Computed values

GGA-PBE gives LaAuIn [P-62m, No. 189] a DOS within ~0.2 eV of EF of 0.504 states/eV per atom.

MACE-MPA-0 (machine-learned potential) gives YAlSi2O7 [C2] a cell volume per atom of 11.3 Å^3/atom.

GGA-PBE gives Li2TaNbS6 [Pmc21, No. 26] an electron effective mass of 0.61 mₑ.

LDA gives BaCaHfTiO6 [I-4] (at 10 GPa) a cell length a of 5.448 angstrom, a lattice constant c of 7.948 angstrom, a density of 7.036 g/cc, a mean nearest-neighbour (NN) spacing of 2.054 angstrom, a min. Ti–1NN distance of 1.923 angstrom and a longest Ti bond length in the first coordination shell of 1.941 angstrom.